Simulation summary

When a neutral vacancy on the Si sublattice (site 3 of 3) in Ge7Si3 (#160) (30 atoms/cell) is calculated with PBE, the mean outward shift of the defect site's first shell of neighbours is -0.279 Å and the largest shift of a host atom is 0.497 Å.

We ran PBEsol on a neutral vacancy on the Mo sublattice in beta-molybdenum monoboride (#63) (28 atoms/cell) and found that its mean outward shift of the defect site's first shell of neighbours is -0.057 Å and its largest shift of a host atom is 0.081 Å.

We ran PBE on a neutral As-on-Al antisite defect (next to 1 As and 3 P) in Al2PAs (#156) (32 atoms/cell) and found that its mean outward shift of the defect site's first shell of neighbours is 0.115 Å and its largest shift of a host atom is 0.118 Å.

When a neutral Sn-on-Ge antisite defect (next to 2 Si and 2 Sn) in SnSi2Ge3 (#119) (30 atoms/cell) is calculated with PBEsol, the mean outward shift of the defect site's first shell of neighbours is 0.130 Å and the largest shift of a host atom is 0.133 Å.